Calculated properties

compound & space group & case & method & remark & ionization energy [eV] \\
\hline
magnesium cyanamide (11$\bar{2}$0) surface & P6$_{3}$/mmc, no. 194 & film thickness 8.1 Å & HSEsol & - & 6.0 \\
Sn2S3Se & Cm & sheet, 1 layer & rev-vdW-DF2 & doubtful & 6.6 \\
GaPSbSr$_{2}$ (0 1 0) surface & P2$_{1}$/m, no. 11 & film thickness 4.4 Å & r2SCAN+SOC & - & 3.5 \\
SrSnF6 & Fm-3m & (001) surface, 13.1 Å film & DFT-LDA & - & 9.2 \\
Rb2PdF3Cl & Amm2 & (110) surface, 3.5 Å film & r2SCAN+SOC & - & 5.1 \\
F$_{6}$Mg$_{2}$Sr (10$\bar{1}$1) surface & P$\bar{3}$1m, no. 162 & film thickness 13.6 Å & HSE06 hybrid DFT & - & 9.6 \\
Mg2Cd2S3Te & R3m & (11-20) surface, 8.4 Å film & r2SCAN+rVV10 & - & 6.0 \\
Ca$_{2}$N$_{3}$Nb (1 0 0) surface & C2/c, no. 15 & film thickness 9.2 Å & GGA-PBEsol & - & 4.6 \\
HLaO (1 1 0) surface & F$\bar{4}$3m, no. 216 & film thickness 11.9 Å & HSE06 hybrid DFT & - & 5.0 \\
CdCl$_{2}$F$_{2}$Rb$_{2}$ (1 0 0) surface & I4/mmm, no. 139 & film thickness 11.4 Å & r2SCAN+D3(BJ)-ATM & - & 6.3 \\
F$_{6}$RuTl (11$\bar{2}$0) surface & R$\bar{3}$m, no. 166 & film thickness 7.7 Å & HSE06 hybrid DFT & - & 9.3 \\
SrBiO3 & - & (11-20) film, about 12 Å thick (on the ordered crystal's own axes), with Se for the outermost O & GGA-PBEsol & - & 6.1 \\